Task: estimate the r²SCAN+rVV10 result for a freestanding (010)-oriented Hf0.5Zr0.5O2 thin film 6 cation layers thick, cut from the ferroelectric orthorhombic Pca2_1 phase (polar axis along c, alternating Hf and Zr planes, clean surfaces) (remark: not checked against measurements).
Answer: tensile (+) or compressive (−) surface stress along the cell's 5.06 Å axis -2.21 N/m, surface stress f⊥ (perpendicular to the 5.06 Å cell edge, positive for tension) 1.13 N/m and absolute in-plane shear surface stress parallel to the 5.06 Å cell edge 0.08 N/m